crystal & symmetry & system & theory & remark & substitutional energy [eV] \\
\hline
trigonal Cd1 Mg1 S2 & P3m1 & indium at the cadmium position (InCd) (site 2 of 3), sublattice concentration 1/9 & DFT-PBEsol & - & 1.05 \\
stannite Cu$_{2}$CdSnSe$_{4}$ & - & phosphorus at the selenium position (PSe), sublattice concentration 1/16 & optPBE-vdW & doubtful: it includes the strain energy of another functional's geometry & 0.87 \\
trigonal Ga2 N2 Ta1 Ti3 & P3m1 & tin at the gallium position (SnGa) (next to 6 Ga and 6 Ti), sublattice concentration 1/8 & DFT-HSE06 & - & 0.52 \\
sphalerite (ZnS) & - & tellurium at the zinc position (TeZn), sublattice concentration 1/16 & PET-OMat-S (machine-learned potential) & - & 3.71 \\
tetragonal Al8 Cu3 Ir2 Ni3 & P4mm & silver at the copper position (AgCu) (next to 8 Al, 1 Cu and 5 Ir), sublattice concentration 1/6 & DFT-r2SCAN & - & 0.85 \\
MoSi2-type Au2Al & I4/mmm & Fe substituting for Al, 1 in 9 & DFT-r2SCAN & - & 0.99 \\
Ir7Ga & Fm-3m & Zn substituting for Ga, 1 in 4 & DFT (LDA) & - & 0.33 \\
orthorhombic SiSe$_{2}$ & - & palladium at the silicon position (PdSi), sublattice concentration 1/16 & DFT-PBEsol & doubtful: it includes the strain energy of another functional's geometry & 2.25 \\
cubic Ca1 F6 Rb2 Zn1 & Fm$\bar{3}$m & bromine at the fluorine position (BrF), sublattice concentration 1/24 & vdW-DF3-opt1 & - & 3.41 \\
monoclinic Cd2 O1 Rb2 Se2 & C2/m & antimony at the selenium position (SbSe), sublattice concentration 1/8 & DFT-HSE06 & doubtful: it includes the strain energy of another functional's geometry & 2.74 \\
CsAu3S2 & P-3m1 & P substituting for S, 1 in 12 & SCAN+rVV10 & doubtful: it includes the strain energy of another functional's geometry & 1.39 \\
tetragonal Ni1 Rh2 Sc1 & P4/mmm & iridium at the rhodium position (IrRh), sublattice concentration 1/16 & DFT-r2SCAN & - & -0.03 \\
tetragonal Ca4 In1 Sb1 & P4/mmm & tin at the antimony position (SnSb), sublattice concentration 1/4 & r²SCAN+D3(BJ)-ATM & - & 1.15 \\
Pt5SSe4Te5 & P3m1 & Br substituting for Se (site 4 of 4), 1 in 12 & rVV10 & - & -0.05 \\
orthorhombic C3 Ge1 Si3 Sn1 & Amm2 & nitrogen at the carbon position (NC) (4-fold site), sublattice concentration 1/12 & DFT-PBEsol & - & -1.62 \\
Ag2ClBr & I-42d & I substituting for Cl, 1 in 8 & DFT-r2SCAN & - & 0.31 \\